{"compound": "Mg3Hg4Se2Te5", "space_group": "R3m", "system": "uniaxial strain ∥ [0001]: +1.6%", "method": "DFT-HSE06", "cell volume per atom [Å3/atom]": 32.8}
{"compound": "BaMgSeSO8", "space_group": "R3", "system": "external pressure of 7.5 GPa", "method": "DFT-HSE06", "cell volume per atom [Å3/atom]": 12.0}
{"compound": "MnCo5Tl6", "space_group": "Cmmm", "system": "under biaxial strain of +2% in the (001) plane", "method": "DFT-r2SCAN", "electronic DOS in a window of about ±0.4 eV centered on the Fermi energy [states/eV per atom]": 0.613, "electron spin polarization in an energy window around EF [%]": -44.76, "maximum spin magnetic moment on a single atom [Bohr magnetons]": 4.157}
{"compound": "V6Cr5Zn", "space_group": "Immm", "method": "DFT-r2SCAN", "ΔHf [eV per atom]": 0.06}
{"compound": "TiAg", "space_group": "Pm-3m", "system": "in the unit cell of TiRu", "method": "r2SCAN-L", "electronic DOS in a window of about ±0.2 eV centered on the Fermi energy [states/eV per atom]": 0.687, "mean carrier speed at the Fermi energy [10⁵ m/s]": 3.504, "electron spin polarization in an energy window around EF [%]": -4.41, "maximum spin magnetic moment on a single atom [Bohr magnetons]": 0.751}
{"compound": "Ta2HfSiC4", "space_group": "P3m1", "method": "TM", "cell volume per atom [Å3/atom]": 13.3}
{"compound": "ZrTeSe4", "space_group": "C2/m", "method": "HSE06+D3(BJ)", "calculated bandgap energy [eV]": 0.81}
{"compound": "Cu (copper)", "space_group": "Fm-3m", "method": "DFT-PBEsol", "bulk modulus [GPa]": 166, "lab value": "bulk modulus 140 GPa (cold-drawn)"}
{"compound": "ordered SnZnTe0.75Se1.25", "space_group": "Cmm2", "system": "25% unlike-species pairs, Cmm2 ordering", "method": "rev-vdW-DF2", "remark": "doubtful: a label or description may not fit the structure that was computed", "relative energy taking the Cmm2 atomic ordering with 58% unlike-species pairs as zero [meV atom⁻¹]": 4.731}
{"compound": "NiCo2Ge2", "space_group": "Pmma", "method": "PET-OMat-S (machine-learned potential)", "ΔHf [eV per atom]": -0.24}
{"compound": "ZrNb3Co", "space_group": "R3m", "method": "DFT-HSE06", "remark": "doubtful: it includes the strain energy of another functional's geometry", "ΔHf [eV per atom]": 0.25}
{"compound": "NbCo2", "space_group": "P63/mmc", "system": "-1.5% uniaxial strain along [0001]", "method": "MS0", "net magnetic moment μ [μB/atom]": 0.86}